DFT results

r2SCAN+rVV10 gives a substrate-free Hf₀.₅Zr₀.₅O₂ film with a thickness of 5 cation layers, cut parallel to the (111) plane of the polar Pca21 crystal (polar axis c, Hf and Zr in alternate planes, with 1 × (O replaced by N on the positive face and H⁺ added on the negative face) per 45 Å² cell) (remark: the same calculation in HSE06 missed its lab check; sensitive to the arrangement of H; the k-mesh can miss a band edge) an ionisation energy (from the bulk band edge, polarization's positive face) of 7.13 eV and an ionisation energy (from the bulk band edge, polarization's negative face) of 6.42 eV. one-shot HSE06 on r2SCAN+rVV10 orbitals and geometries predicts that a free-standing (-101) slab of monoclinic (P21/c) HfO₂ with 8 cation layers (2 O removed per 35 Å² of each surface, with 2 F added in place of each) (remark: this method missed its lab check; the k-mesh can miss a band edge) has an ionisation energy (from the bulk band edge, mean of both faces) of 10.01 eV. one-shot HSE06 on r2SCAN+rVV10 orbitals and geometries gives a Pbcn ZrO₂ (001) slab in vacuum (6 cation layers) (indices defined for lattice constants 5.0, 5.6, 5.2 Å, nothing adsorbed) (remark: not checked against measurements; the Pbcn crystal isn't quite a minimum; the film left that phase as it relaxed, and what it became depends on the search; the k-mesh can miss a band edge) an ionisation energy (mean of both faces) of 8.41 eV, an electron affinity (mean of both faces) of 3.29 eV and a theoretical band gap (counting any surface states) of 5.12 eV.